vdW-DF-C09 predicts that IrLaGe3 (space group I4mm, #107) has an average volume per atom of 19.9 Å3/atom. r²SCAN gives InCu2Sb2 (space group P-3m1, #164) a N(E) within ~0.2 eV of E_F of 0.369 states/eV per atom, a Drude ħω_p (rms average over x, y and z) of 6.087 eV, an unscreened plasma energy in the basal plane of 6.475 eV, a Drude plasma energy ħω_p along the c axis of 5.226 eV, a ρ_0λ averaged over transport directions of 13.47 10⁻¹⁶ Ω m² and a basal-plane ρλ of 11.83 10⁻¹⁶ Ω m².